Simulation summary

| compound | symmetry | case | observed | theory | computed direct band gap [eV] |
|---|---|---|---|---|---|
| PbBi2S4 | R-3m, #166 | free-standing 2D crystal, 1L | - | rVV10 | 1.330 |
| (11-20)-oriented ZnAlAsS surface | R3m, #160 | 9.8-Å-thick slab | - | r2SCAN meta-GGA | 2.372 |
| (0 1 0)-oriented MgCu2SiSe3Te surface | Cm, #8 | 16.3-Å-thick slab | - | HISS | 2.793 |
| (1 0 0)-oriented Tl2PtCl5Br surface | I4mm, #107 | 10.4-Å-thick slab | - | HSE06 hybrid DFT | 2.847 |
| Ba2HfS2Se2 | I4/mmm, #139 | - | - | HSE06 hybrid DFT | 1.444 |
| (10-10)-oriented InSbSe2 surface | R-3m, #166 | 9.6-Å-thick slab | - | DFT (PBEsol) | 0.247 |
| (10-10)-oriented ε-In2S3 surface | - | 3.8-Å-thick slab | bulk In2S3 (β, I41/amd): smallest direct gap = 2.03 eV (300 K, optical) | HSE06 hybrid DFT | 2.962 |
| (1 0 0)-oriented AlB2PAs2 surface | Imm2, #44 | 5.3-Å-thick slab | - | HSE06 hybrid DFT | 0.559 |